DFT results

Compound & Symmetry & Case & Method & Remark & Result \\
\hline
substrate-free film with 6 layers of cations cut parallel to (001) from a theta-phase Al$_2$O$_3$ crystal (C2/m) & - & 2×1 slab supercell, top and bottom each binding 1 H$_2$O per 34 Å² cell, (hkl) in the 11.8 × 2.9 × 5.6 Å setting & r2SCAN+rVV10 & this method missed its lab check & surface energy (mean of both faces, relative to the crystal and free H2O at 0 K) 0.97 J/m2; energy change from the bare film (per H2O taken up, negative if favorable) -3.758 eV \\
bare, unpassivated (001) surface of the C54 polymorph of TiSi$_2$ & - & C atom (bonded to 3 H and Si; one of 4 alike) of intact adsorbed SiMe3(NHSiMe3), 0.64 nm⁻² coverage & r2SCAN on r2SCAN+rVV10 geometries & the thin slab distorts; the surface is metastable, as it has a lower form; a bond of the surface opens & Bader charge of C (ground state) -0.67 e; range of the initial-state C 1s shifts over the like atoms (highest less lowest) 0.15 eV \\
pair of neutral F and Cd atoms in vacuum & - & spin treatment: unrestricted, state: lowest found & scalar-relativistic r2SCAN & - & net number of unpaired spins (0.2 Å apart) 1; net number of unpaired spins (0.25 Å apart) 3; net number of unpaired spins (0.3 Å apart) 3; net number of unpaired spins (0.35 Å apart) 1; net number of unpaired spins (0.4 Å apart) 1; net number of unpaired spins (0.45 Å apart) 1 \\
polar orthorhombic (Pca21) HfO2 with Sc on 6.25% of the cation sites and Ta on 6.25% of the cation sites & - & stress-free, one quasi-random Hf28Sc2Ta2O64 cell, uniform polarization reversal with oxygen crossing the cation planes, through Pbcm & r2SCAN+rVV10 & - & volume per cation site (at the transition state) 32.15 Å³; calculated band gap (at the transition state) 4.26 eV \\
lone titanium (Ti) atom on free-standing pristine monolayer h-BN, lattice stretched 2% in both in-plane directions & - & as-landed position, N$_{sheet}$ = 72 with PBC & r2SCAN+rVV10 & - & highest filled level relative to the vacuum (on the atom's side) -3.29 eV; lowest empty level relative to the vacuum (on the atom's side) -1.88 eV \\
clean Ru(0001) surface & - & reaction Hf(NMe2)4 → C8H23HfN4* + H* (by C-H scission; Hf(NMe2)4 = tetrakis(dimethylamido)hafnium) at a full inhibitor layer of thiophene (bound by thiophene → C4H4S*; 2.5 per nm²), less one molecule per cell,, supercell area of 1.57 nm² & rev-vdW-DF2//r2SCAN+rVV10 & not checked against measurements & transition-state energy (relative to the separated reactants) -0.76 eV; activation barrier (from the adsorbed state) 0.42 eV; shift of the transition-state energy by the inhibitor (inhibited less uninhibited surface, each at its best site) 2.07 eV; reaction energy (from the separated reactants to the adsorbed products) -1.57 eV \\
gaseous SnCl(py) & - & name: chloro(pyridine)tin & ωB97M-V//ωB97X-D3(BJ) & not checked against measurements; a ground state's spin is unsure; spin-contaminated & adiabatic electron affinity 0.85 eV \\
amorphous form of Ga$_2$O$_3$ & - & Ga atom (bonded to 5 O at 1.88 to 2.05 Å) (the higher in coupling of 2 such), sample 3, generated by quenching, no defect introduced & LAK on r2SCAN geometries & such values missed their lab check; a learned potential made the glass & quadrupole coupling C_Q of ⁷¹Ga 8.6 MHz \\
amorphous ZrO$_2$ network & - & one N2 molecule, passing through a ring of 4 Zr and 4 O at one periodic cell's bottleneck, centred 1.52 Å from the nearest atom of the undisturbed structure, closest contact 2.05 Å between N of the gas and O of the glass & r2SCAN on r2SCAN+rVV10 geometries & not checked against measurements; a learned potential made the glass; for the intact gas, which may also react with the glass; a lower path may be missing & barrier to permeation (highest point of the easiest path through the glass, relative to the free gas) 5.13 eV; barrier to diffusion (highest point of the easiest path through the glass, relative to the lowest site) 3.57 eV \\
pair of neutral Na and La atoms in vacuum & - & collision treated classically, repulsive wall only, lowest state found, as a function of relative translational energy & scalar-relativistic r2SCAN & not checked against measurements & momentum-transfer cross section (at 100 eV) 3.91 Å²; momentum-transfer cross section (at 300 eV) 2.21 Å²; momentum-transfer cross section (at 1000 eV) 1.12 Å²; momentum-transfer cross section (at 3000 eV) 0.527 Å² \\
RuAl(110)-supported Rh_2 cluster (bare support) & - & lowest-energy 3D or upright configuration & DFT-PBEsol & - & shortest Rh-Rh distance within the cluster 2.25 Å; shortest distance to a surface Ru atom 2.39 Å; net Bader charge on the cluster -0.63 e; net Hirshfeld spin moment on the cluster 1.8 μB; adhesion energy against the free cluster frozen in this shape (positive if bound) 4.63 eV \\
wet-etch reaction in which aqueous H$_2$F$_3$⁻ breaks the Si-Si bond of silicon modeled as a Si(SiH$_3$)(OH)$_2$-SiH$_3$ cluster & - & 3 additional explicit H₂O, etchant at 1 mol L⁻¹, associative reaction path & ωB97M-V/SMD//B3LYP-D4 & this method missed its lab check & gas-phase electronic part of the Gibbs energy barrier at 25 °C -86.3 kJ/mol; continuum solvation part of the Gibbs energy barrier at 25 °C 74.8 kJ/mol; zero-point part of the Gibbs energy barrier at 25 °C 4.6 kJ/mol; thermal enthalpy part of the Gibbs energy barrier at 25 °C -1.1 kJ/mol; entropic (-TΔS) part of the Gibbs energy barrier at 25 °C 56.4 kJ/mol \\
c-In$_2$O$_3$ & - & S-for-O substitution (S$_{O}$), N↑ − N↓ equivalent to 0 μB at q = +2 and 1 μB at q = +1 & DD-r2SCAN & a lower electronic state was found; one charge is never the lowest (negative U); such values missed their lab check & relaxation energy (charge +2, from the geometry of charge +1) 2.51 eV; Huang Rhys factor (charge +2, from the geometry of charge +1) 53; effective phonon energy (charge +2, along the +2/+1 configuration coordinate) 46 meV; effective phonon energy (charge +1, along the +2/+1 configuration coordinate) 25 meV \\
MgO(100)-supported Rh_4 cluster (bare support) & - & most favorable adsorption geometry found, cluster unreacted with the surface & DFT-PBEsol & the same calculation in r2SCAN+rVV10 missed its lab check & binding energy per atom against isolated adatoms (positive if bound) 1.88 eV; energy to detach one atom as an isolated adatom 2.84 eV; energy per atom relative to the bulk metal 2.83 eV; binding energy per atom against free atoms (positive if bound) 3.85 eV; energy to split into adsorbed clusters of 2 and 2 atoms 3.44 eV \\
gaseous GeF2(NH2) & - & name: amidodifluorogermanium & PBE0-D3(BJ)//ωB97X-D3(BJ) & not checked against measurements & vertical ionization energy 9.63 eV; adiabatic ionization energy 8.53 eV; vertical electron affinity 1.88 eV; adiabatic electron affinity 2.68 eV; anion vertical detachment energy 3.42 eV \\
otherwise clean Si0.5Ge0.5(001)-2×1, strained to the lattice of Si (−2.0%) & - & reaction PH2* → PH* + H* (decomposition of an adsorbed fragment; the group's H moves to a surface Si atom that is two bonds from its site, and its P atom bonds to a surface Ge atom that is two bonds from its site) at the two atoms of one dimer (Si-PH2 and Si-H), 2.36 nm² cell & transition-state theory on rev-vdW-DF2//r2SCAN+rVV10 & r2SCAN+rVV10 missed its lab check on barriers; a state with two lone dangling bonds may have a lower, spin-polarized form; one random arrangement of the alloy; the reference surface relaxed to a lower form & log10 of the rate constant of crossing the barrier in s⁻¹ (400 °C) 6.3; log10 of the rate constant of crossing the barrier in s⁻¹ (600 °C) 7.8; log10 of the rate constant of crossing the barrier in s⁻¹ (800 °C) 8.7; log10 of the rate constant of crossing the barrier in s⁻¹ (1000 °C) 9.3 \\
gaseous Ta(NMe2)2 & - & - & PBE0-D3(BJ) & - & energy of the quartet relative to the doublet 11.8 kJ/mol \\
gas-phase reaction HfCl3(OtBu) → HfCl3(OH) + Me2C=CH2 & - & - & r2SCAN-D4//PBE0-D3(BJ) & not checked against measurements & reaction enthalpy at 298 K 84.3 kJ/mol \\
gas-phase silylation Ru(CH3)Cp(CO)2 + SiH4 → Ru(SiH3)(CH3)(CO)2 + CpH & - & - & ωB97X-D3(BJ) & - & activation entropy at 298 K and 1 bar (from separated reactants, singlet path) -133.8 J/(mol K); zero-point contribution to the activation enthalpy (from separated reactants, singlet path) -0.5 kJ/mol \\
polar orthorhombic (Pca21) Hf$_{0.5}$Zr$_{0.5}$O$_2$ with La on 6.25% of the cation sites and compensating vacancies on 1.56% of the O sites & - & (001) film, -1% biaxial strain, one Hf$_{15}$Zr$_{15}$La$_2$O$_{63}$ SQS, lowest-barrier unconstrained switching path found, 32 f.u. & r2SCAN+rVV10 & not checked against measurements & switching barrier 34.0 meV per formula unit \\
wurtzite AlN with 16.7% Mg and 16.7% Ti on the cation sublattice & - & (0001) film, biaxial strain ε = 0%, one Al$_{32}$Mg$_8$Ti$_8$N$_{48}$ quasirandom cell, no domain walls & DFT (LDA) & the same calculation in r2SCAN+rVV10 missed its lab check & piezoelectric constant d33,f of a clamped film (along its normal) 8.75 pm/V \\
pair of neutral Se and I atoms in vacuum & - & collision treated classically, repulsive wall only, lowest state found, as a function of relative translational energy & scalar-relativistic ωB97M-V & not checked against measurements & momentum-transfer cross section (at 100 eV) 5.20 Å²; momentum-transfer cross section (at 300 eV) 3.22 Å²; momentum-transfer cross section (at 1000 eV) 1.77 Å²; momentum-transfer cross section (at 3000 eV) 0.924 Å² \\
clean W(110) surface & - & MoOCl4 adsorbed on a full inhibitor layer of butanal (bound by butanal → C4H7O* + ½ H2; 4.0 per nm²), less one molecule per cell,, supercell area of 1.48 nm² & transition-state theory on rev-vdW-DF2//r2SCAN+rVV10 & not checked against measurements; with estimated vibrations & Arrhenius activation energy of molecular desorption (400 °C) 3.10 eV; log10 of the rate constant of molecular desorption in s⁻¹ (250 °C) -11.9; log10 of the rate constant of molecular desorption in s⁻¹ (400 °C) -5.2; log10 of the rate constant of molecular desorption in s⁻¹ (550 °C) -1.0 \\
*MoOF → *MoO + *F over Mo(110) & - & - & harmonic transition-state theory on r2SCAN+rVV10//rev-vdW-DF2 & the same calculation in rev-vdW-DF2 missed its lab check on barriers & log10 of the forward rate constant in s⁻¹ (200 °C) 4.5; log10 of the forward rate constant in s⁻¹ (300 °C) 5.9; log10 of the forward rate constant in s⁻¹ (400 °C) 6.9; log10 of the backward rate constant in s⁻¹ (300 °C, per site at unit coverages) 9.8 \\
the gas-phase dissociative ionization e⁻ + GeMe(OH)2 → GeMe(OH) + OH⁺ + 2 e⁻ & - & - & ωB97M-V//ωB97X-D3(BJ) & not checked against measurements & thermochemical threshold energy at 0 K 15.65 eV \\
amorphous InGaZnO4 of low density (5.53 g/cm³) & - & Zn atom (bonded to 4 O; 2.35 Å from the defect) at interstitial H (charge -1; as a hydroxyl; nearest metals Ga at 2.3 Å, Zn at 2.4 Å, Zn at 2.7 Å, Ga at 2.8 Å and In at 2.9 Å) & HSE06 on r2SCAN geometries & such values missed their lab check; a learned potential made the glass; metals trap two of the electrons, and in HSE06 such forms are almost never as stable as charge +1 & quadrupole coupling C_Q of ⁶⁷Zn -11.8 MHz \\
baddeleyite-type HfO$_2$ & - & Br-for-O substitution (Br$_{O}$), O site in a shell of 3 Hf, mean radius 2.08 Å, charge states +2 and +1 with net moments of 1 μB and 0 μB respectively & HSE06 + one-dimensional multiphonon theory & it has rearranged away from the named sites; one charge is never the lowest (negative U); the host also self-traps holes; from an extrapolated curve; such values missed their lab check badly, and real capture can be far faster & direct multiphonon capture cross-section at 300 K (hole capture at charge +1) 5e-18 cm²; direct multiphonon capture cross-section at 150 K (hole capture at charge +1) 3.3e-19 cm²; direct multiphonon capture cross-section at 450 K (hole capture at charge +1) 1.7e-17 cm²; direct multiphonon capture coefficient at 300 K (hole capture at charge +1) 3.3e-11 cm³/s; activation energy of the capture cross-section near 300 K (hole capture at charge +1) 0.09 eV \\
solid rhodium formation via Rh(CH$_2$CHCH$_2$)$_3$(g) + 3/2 CH$_3$CH(CH$_3$)OH(g) → Rh(s) + 3/2 CH$_3$C(CH$_3$)O(g) + 3 CH$_3$CHCH$_2$(g) & - & - & ωB97M(2) with measured sublimation enthalpies & the same calculation in ωB97M-V missed its lab check & reaction enthalpy at 298 K -0.84 eV \\
gas-phase dissociative ionization e⁻ + Si(OH)2(OEt)2 → Si(OH)(OEt)2⁺ + OH + 2 e⁻ & - & - & PBE0-D3(BJ)//ωB97X-D3(BJ) & not checked against measurements & thermochemical threshold energy at 0 K 11.77 eV \\
a-SiO$_2$ (1.4 free OH nm⁻²) & - & etch step (*O)SiF3 + HF(g) + H2O(g) → *OH + H2O(g) + SiF4(g) (HF breaking the last Si-O back bond, with H2O as the proton's relay; once the site has reacted with 2 HF), at the Si atom initially coordinated to three F at 1.56, 1.57 and 1.58 Å and one O at 1.59 Å, breaking the 1.59 Å bond, 1.45 nm² supercell & r2SCAN+rVV10 & a lower adsorbed state, with the proton already passed, may exist; one patch of a glass that a learned potential made; one site of one small amorphous model; the saddle covers only a later part of the step; the surface is metastable, as it has a lower form & zero-point correction to the activation barrier (from the adsorbed state) -0.09 eV \\
ZrSi2 & Cmcm & randomly placed Si vacancies, 2.9 per 100 lattice sites, or 4% of the Si sites & LDA on PBEsol geometries & - & density of states at the Fermi level 0.23 states/(eV atom) \\
reaction C$_2$H$_3$(g) + e⁻ → CH$_2$C(g) + H⁻(g) & - & parent molecule: vinyl radical & B2GP-PLYP-D3(BJ)//ωB97X-D3(BJ) & not checked against measurements & thermochemical threshold energy at 0 K 2.87 eV \\